VRu3B (Pm-3m)
functional: GGA-PBEsol
volume per atom: 13 A^3/atom

BaMg2ZnGa (I4mm)
functional: GGA-PBEsol
remark: without LO-TO splitting
highest Γ-point phonon frequency: 222 1/cm

wurtzite MgTe (P63mc), -1% uniaxial strain along [11-20]
functional: LDA (VWN)
computed bandgap: 2.2 eV
measured: unstrained MgTe (β, wurtzite, P63mc): band gap 3.49 eV (direct)

NiHf (P21/m)
functional: r²SCAN
minimum optical phonon frequency ω_min at the Γ point (imaginary modes negative): 93.30 1/cm

Ni2CuAl4 (I4/mmm)
functional: LDA
formation energy per atom: -0.5 eV per atom

Hg3ZnS2Te2 (Pmm2), +2.4% (001) biaxial strain, out-of-plane dimension fixed
functional: GGA-PBEsol
strain energy: 10.69 meV per atom
⟨σ∥⟩ (tension positive): 2.415 GPa

CsRb2TlCl6 (R3)
functional: SG4
elastic stiffness constant C33: 13.42 GPa
elastic stiffness constant C44: 5.73 GPa
Poisson's ratio (Hill): 0.342
aggregate compressional wave velocity VP: 2.415 km s⁻¹
S-wave velocity of the polycrystalline material: 1.183 km s⁻¹
elastic-constant Debye temperature TD: 118.2 K

Mg2CdZn2Te5 (I-4m2)
functional: GGA-PBEsol
elastic-constant Debye temperature TD: 189.2 K